Computed values

polar orthorhombic (Pca21) ZrO2 with La on 6.25% of the cation sites, Ga on 6.25% of the cation sites and compensating vacancies on 3.12% of the O sites (stress-free, one quasi-random Zr28La2Ga2O62 cell, single domain, axis 1 the long one and 3 along the polarization as counted from fluorite) was studied in DFT-PBEsol (remark: not checked against measurements; the polar phase is strongly distorted), where its stiffness tensor element c44 equals 47 GPa, its stiffness tensor element c55 equals 38 GPa and its stiffness tensor element c66 equals 57 GPa.
HfCl4 adsorbed on a full inhibitor layer of aniline (bound by aniline + OH* → C6H6N* + H2O; 3.9 per nm²) on amorphous Ta2O5 with 4.7 OH per nm² (1.27 nm² cell) was studied in transition-state theory on rev-vdW-DF2//r²SCAN+rVV10 (remark: not checked against measurements; one patch of a glass that a learned potential made; the slab has a lower form; with estimated vibrations), where its activation energy of non-dissociative desorption at 250 °C (Arrhenius) equals 0.51 eV, its 150 °C rate constant for desorption as the intact molecule, as log10(k/s⁻¹) equals 11.4 and its 250 °C rate constant for desorption as the intact molecule, as log10(k/s⁻¹) equals 12.6.
Within RPBE on r²SCAN geometries, an La atom inserted into amorphous Ta36Si14N50 (largest interstitial voids as initial sites, relaxed, arithmetic mean over sites) (remark: not checked against measurements; a learned potential made the glass; the glass settled further at some sites) is found to have an incorporation energy with respect to bulk La of -1.22 eV.
Within r²SCAN-D4//ωB97X-D3(BJ), the gas-phase dissociation YH → Y + H (remark: not checked against measurements; an atom's spin-orbit lowering may be too small) is found to have a bond dissociation energy (BDE) at 0 K of 2.50 eV.